Simulation summary

Sc2RuInC (P4/mmm, #123) by r²SCAN → ΔHf -0.58 eV per atom
Sc2Ti4In3C3 (C2/c, #15) by r²SCAN → ΔHf -0.75 eV per atom
Cs2NpBr4Cl2 (C2/m) by r2SCAN+rVV10 → ΔHf -2.09 eV per atom
Nb5Ge3 (P63/mcm) by r²SCAN → ΔHf -0.48 eV per atom
Sr4Pd2Ag3 (C2/m, #12) by r²SCAN → ΔHf -0.35 eV per atom
Li3Mn2US6 (C2/m, #12) by r²SCAN → ΔHf -1.45 eV per atom
LaNi2GaN (Cmcm) by r²SCAN → ΔHf -0.70 eV per atom
YSe2 (Immm, #71) by r2SCAN+rVV10 → ΔHf -1.81 eV per atom
HgZn2O3 (Fdd2) by r²SCAN → ΔHf -1.14 eV per atom
BiAuS2 (P2/c) by r2SCAN+rVV10 → ΔHf -0.25 eV per atom
RbMgBr3 (P6_3/mmc, #194) by r2SCAN+rVV10 → ΔHf -1.85 eV per atom
Mg2RhPt (Fm-3m, #225) by r²SCAN → ΔHf -0.74 eV per atom
Sc6RhAg5 (Cmmm, #65) by r²SCAN → ΔHf -0.39 eV per atom
Y2Rh3Ga (R-3m, #166) by r²SCAN → ΔHf -0.90 eV per atom
PdAgAu (I4mm, #107) by r²SCAN → ΔHf -0.10 eV per atom
ordered RbCaSb0.5P0.5 (P4mm, #99) by r2SCAN+rVV10 → ΔHf -0.96 eV per atom
Tl2CeAg2Se4 (C2/m, #12) by r2SCAN+rVV10 → ΔHf -0.86 eV per atom
MoPd3 (Pmmn) by r²SCAN → ΔHf -0.04 eV per atom
AcTiO3Cl (C2/m, #12) by r²SCAN → ΔHf -3.39 eV per atom
Sc3O3(PO4) (R3m, #160) by r²SCAN → ΔHf -3.40 eV per atom
Ir2NbGa (P4/mmm) by r²SCAN → ΔHf -0.61 eV per atom
CaCm2S4 (I-42d, #122) by r²SCAN → ΔHf -2.30 eV per atom
HfRh3Ga2 (P-3m1) by r²SCAN → ΔHf -0.86 eV per atom
Li2AgMnBr6 (P1, #1) by r2SCAN+U+rVV10 → ΔHf -1.13 eV per atom